Computed values

| Formula | Symmetry | Case | Functional | Remark | Result |
|---|---|---|---|---|---|
| tetragonal CsRbCd2As2 | P4mm | - | r²SCAN | without LO-TO splitting | maximum zone-center phonon frequency (no LO-TO splitting) 169 cm⁻¹ |
| tetragonal RhIn2 | I4/mcm | - | GGA-PBEsol | - | Voigt–Reuss–Hill shear modulus 42.25 GPa; Hill-averaged Young's modulus 110.2 GPa; C11 137.7 GPa; C12 97.34 GPa; C13 54.51 GPa; C33 156.3 GPa |
| hexagonal TiPdGe | P-62m | - | HSE | doubtful: it includes the strain energy of another functional's geometry | ΔH_f -0.8 eV/atom |
| hexagonal potassium bismuthide | P6_3/mmc | - | DFT-LDA | doubtful: the gap is so narrow that the bands may be crossed or inverted | calculated band gap 0.1 eV |
| tetragonal Li5PS | P4/mmm | - | r²SCAN | - | m_h* (harmonic average over directions) 0.455 m_e |
| cubic palladium monogermanide | P2_13 | P = 5 GPa | vdW-DF3-opt2 | - | DOS within ~0.2 eV of E_F 0.302 states/eV per atom |
| orthorhombic Mg3HfTi2Ir3Ga3 | Imm2 | - | HSE | - | ΔH_f -0.7 eV/atom |
| Ba2CaAl | P4/mmm | on the lattice of Sr2CaAl | WC | doubtful | average Fermi velocity 2.881 10⁵ m/s |